First-principles data

Within DFT (r2SCAN), K3YF6 (P21/c) is found to have an ω<sub>max</sub> of 470 1/cm, a highest zone-center longitudinal optical phonon frequency of 470 1/cm, a ⟨ω<sub>ph</sub>⟩ of 193 1/cm, a Θ<sub>D</sub> from the first moment of the phonon DOS of 371 K, a largest phonon DOS gap of 104 1/cm and a zero-point energy (ZPE) of 36.0 meV/atom.
Within DFT (r2SCAN), double perovskite NaLaMgTeO<sub>6</sub> (remark: has imaginary modes) is found to have an optical permittivity ε<sub>opt</sub> of 3.59, a refractive index of 1.89, a Δn of 0.066, a below-bandgap Fresnel reflectance of 0.096, an electronic dipole polarizability of 13.4 Å³ per formula unit and a highest longitudinal-optic (LO) polar mode frequency of 861 1/cm.
Within DFT (r2SCAN), Sr<sub>2</sub>EuRuO<sub>6</sub> (P2<sub>1</sub>/c, #14) (for T = 300 K) is found to have a lattice contribution to the thermal conductivity of 3.1 W m⁻¹ K⁻¹, a lattice thermal conductivity κ<sub>pure</sub> of isotopically pure material of 3.1 W m⁻¹ K⁻¹, a lattice thermal conductivity at a grain size of 100 nm of 2.3 W m⁻¹ K⁻¹, a lattice thermal diffusivity α<sub>L</sub> of 1.2 mm²/s, a C<sub>V</sub>/V of 2.45 MJ/(m³ K) and an anharmonic phonon line width in % of frequency (heat-capacity-weighted average) of 2.8.
Within DFT (r2SCAN), La3CoAlS7 (P63) is found to have an average linear CTE at 100 K of 6.1 ppm/K, an average linear CTE at 200 K of 8.8 ppm/K, an average linear CTE at 300 K of 9.7 ppm/K, an average linear CTE at 400 K of 10.0 ppm/K, an average linear CTE at 500 K of 10.2 ppm/K and an average linear CTE at 700 K of 10.3 ppm/K.
M'-type TbTaO4 was studied in DFT (r2SCAN), where its Froehlich coupling parameter of the electron polaron equals 3.13, its electron polaron binding energy equals 231 meV, its polaron-renormalized electron effective mass equals 3.5 m_0, its Fröhlich polaron coupling constant for holes equals 3.47, its hole polaron binding energy equals 258 meV and its hole-polaron mass m<sub>pol</sub> equals 4.8 m_0.
Hole carriers in AgGeBO<sub>4</sub> (I-4, #82) was studied in HSE06 with spin–orbit coupling, where its Seebeck coefficient α for a doping density of 1e+18/cm³ at 900 K equals 850 μV K⁻¹, its Seebeck coefficient α for a doping density of 1e+19/cm³ at 900 K equals 651 μV K⁻¹, its Seebeck coefficient α for a doping density of 1e+20/cm³ at 900 K equals 453 μV K⁻¹ and its Seebeck coefficient α for a doping density of 1e+21/cm³ at 900 K equals 253 μV K⁻¹.
LaBiO<sub>2</sub>Te (I4mm, #107) (for T = 300 K) was studied in DFT (r2SCAN), where its median group velocity v<sub>g</sub> of the heat carriers in the direction of maximum thermal conductivity equals 1.4 km/s and its median relaxation time of heat-carrying phonons along the highest-κ direction equals 2.3 ps.
La<sub>3</sub>CuSiSe<sub>7</sub> (P6<sub>3</sub>, #173) was studied in r2SCAN with spin–orbit coupling, where its thermopower of the undoped material at 900 K assuming DOS-proportional scattering equals -698 μV K⁻¹.
Holes in Sr2TeS (R-3m) was studied in r2SCAN with spin–orbit coupling, where its peak τ-scaled power factor σS²/τ at 300 K equals 2.9 ×10¹⁰ W/(m K² s), its peak τ-scaled power factor σS²/τ at 600 K equals 8.5 ×10¹⁰ W/(m K² s) and its peak τ-scaled power factor σS²/τ at 900 K equals 18 ×10¹⁰ W/(m K² s).
Within HSE06 with spin–orbit coupling, hole carriers in laurionite-type Pb(OH)Br is found to have a Seebeck coefficient α for a doping density of 1e+18/cm³ at 900 K of 763 μV K⁻¹, a Seebeck coefficient α for a doping density of 1e+19/cm³ at 900 K of 564 μV K⁻¹, a Seebeck coefficient α for a doping density of 1e+20/cm³ at 900 K of 367 μV K⁻¹ and a Seebeck coefficient α for a doping density of 1e+21/cm³ at 900 K of 176 μV K⁻¹.
Within DFT (r2SCAN), Rb3CuO2 (P21/c) (at 300 K) is found to have a lattice contribution to the thermal conductivity of 0.75 W m⁻¹ K⁻¹, a lattice thermal conductivity κ<sub>pure</sub> of isotopically pure material of 0.75 W m⁻¹ K⁻¹, a lattice thermal conductivity at a grain size of 100 nm of 0.67 W m⁻¹ K⁻¹, a lattice thermal diffusivity α<sub>L</sub> of 0.46 mm²/s, a C<sub>V</sub>/V of 1.61 MJ/(m³ K) and an anharmonic phonon line width in % of frequency (heat-capacity-weighted average) of 7.9.
Within r2SCAN+rVV10, Tl<sub>2</sub>CdSnS<sub>4</sub> (I-42m, #121) (for T = 300 K) is found to have a phonon frequency below which 50% of the heat is carried for a grain size of 100 nm of 81 1/cm and a phonon frequency below which 90% of the heat is carried for a grain size of 100 nm of 144 1/cm.
Within DFT (r2SCAN), MgZn<sub>3</sub>W<sub>4</sub>O<sub>16</sub> (P2, #3) is found to have a ferroelectric switching barrier (upper bound) of 126 meV/atom, an upper bound to the double-well depth of the polar distortion of 126 meV/atom and an energy of the nonpolar reference structure relative to the polar phase of 126 meV/atom.
Within r2SCAN+rVV10, Cs<sub>3</sub>SbO<sub>3</sub> (P2<sub>1</sub>3, #198) is found to have a one-dimensional rms displacement of Cs atoms at 0 K of 0.047 Å, a one-dimensional rms displacement of Sb atoms at 0 K of 0.042 Å and a one-dimensional rms displacement of O atoms at 0 K of 0.073 Å.
Within r2SCAN+U, MnUO<sub>4</sub> (Imma, #74) (for T = 300 K) is found to have a median heat-carrier MFP of 18 nm, a v<sub>median</sub> of heat-carrying phonons of 2.6 km/s and a median lifetime of heat-carrying phonons of 6.4 ps.
La<sub>3</sub>MnGaSe<sub>7</sub> (P6<sub>3</sub>, #173) was studied in r2SCAN+rVV10 and HSE06 (remark: signs depend on the cell's orientation), where its piezoelectric strain constant d14 equals -1.6 pC/N, its piezoelectric strain constant d15 equals 3.9 pC/N, its piezoelectric strain constant d31 equals 26.2 pC/N and its piezoelectric strain constant d33 equals -64.2 pC/N.
BaCuP2O7 (P-1) (at 600 K) was studied in DFT (r2SCAN), where its median group velocity v<sub>g</sub> of the heat carriers in the direction of maximum thermal conductivity equals 1.9 km/s and its median relaxation time of heat-carrying phonons along the highest-κ direction equals 1.2 ps.
Conduction electrons in Ba<sub>2</sub>Zn<sub>2</sub>Sb<sub>2</sub>O (P6<sub>3</sub>/mmc, #194) was studied in r2SCAN with spin–orbit coupling (remark: The undoped crystal's own electrons and holes change the coefficient by 10 μV/K or more up to 10¹⁸ per cm³ at 900 K, and the second set's often at heavier doping and lower temperature too. Those values hang on the gap, and on giving electrons and holes the same relaxation time. r2SCAN usually makes a gap too narrow. HSE06 gives these bands a gap of 0.85 eV), where its Seebeck coefficient α for a doping density of 1e+18/cm³ at 300 K equals -479 μV K⁻¹, its Seebeck coefficient α for a doping density of 1e+19/cm³ at 300 K equals -284 μV K⁻¹, its Seebeck coefficient α for a doping density of 1e+20/cm³ at 300 K equals -113 μV K⁻¹ and its Seebeck coefficient α for a doping density of 1e+21/cm³ at 300 K equals -31 μV K⁻¹.
Within hybrid DFT (HSE06), Ba<sub>2</sub>Ag<sub>2</sub>ZnO<sub>2</sub>Se<sub>2</sub> (Cmce, #64) is found to have an optical permittivity ε<sub>opt</sub> of 5.81, a refractive index of 2.41, a Δn of 0.006, a below-bandgap Fresnel reflectance of 0.171 and an electronic dipole polarizability of 27.2 Å³ per formula unit.
Sr2CeO4 (Pbam) was studied in DFT (r2SCAN), where its one-dimensional rms displacement of Sr atoms at 298 K equals 0.079 Å, its one-dimensional rms displacement of Ce atoms at 298 K equals 0.066 Å and its one-dimensional rms displacement of O atoms at 298 K equals 0.089 Å.
Within r2SCAN with spin–orbit coupling, conduction electrons in Ag<sub>3</sub>CuIn<sub>4</sub>Te<sub>8</sub> (P-4, #81) (remark: The undoped crystal's own electrons and holes change the coefficient by 10 μV/K or more up to 10¹⁸ per cm³ at 600 K and up to 10¹⁸ at 900 K, and the second set's often at heavier doping and lower temperature too. Those values hang on the gap, and on giving electrons and holes the same relaxation time. r2SCAN usually makes a gap too narrow. HSE06 gives these bands a gap of 0.77 eV) is found to have a Seebeck coefficient α for a doping density of 1e+18/cm³ at 900 K of -180 μV K⁻¹, a Seebeck coefficient α for a doping density of 1e+19/cm³ at 900 K of -152 μV K⁻¹ and a Seebeck coefficient α for a doping density of 1e+20/cm³ at 900 K of -110 μV K⁻¹.
KReO<sub>4</sub> (I4<sub>1</sub>/a, #88) was studied in DFT (r2SCAN), where its one-dimensional rms displacement of K atoms at 298 K equals 0.140 Å, its one-dimensional rms displacement of Re atoms at 298 K equals 0.119 Å and its one-dimensional rms displacement of O atoms at 298 K equals 0.150 Å.
Electrons in Rb2KRhF6 (Fm-3m) was studied in HSE06 with spin–orbit coupling, where its Seebeck coefficient α for a doping density of 1e+18/cm³ at 300 K equals -721 μV K⁻¹, its Seebeck coefficient α for a doping density of 1e+19/cm³ at 300 K equals -523 μV K⁻¹, its Seebeck coefficient α for a doping density of 1e+20/cm³ at 300 K equals -326 μV K⁻¹ and its Seebeck coefficient α for a doping density of 1e+21/cm³ at 300 K equals -136 μV K⁻¹.
Within HSE06 with spin–orbit coupling, conduction electrons in LaNb<sub>3</sub>O<sub>9</sub> (P2<sub>1</sub>/m, #11) is found to have a Seebeck coefficient α for a doping density of 1e+18/cm³ at 600 K of -694 μV K⁻¹, a Seebeck coefficient α for a doping density of 1e+19/cm³ at 600 K of -496 μV K⁻¹, a Seebeck coefficient α for a doping density of 1e+20/cm³ at 600 K of -302 μV K⁻¹ and a Seebeck coefficient α for a doping density of 1e+21/cm³ at 600 K of -131 μV K⁻¹.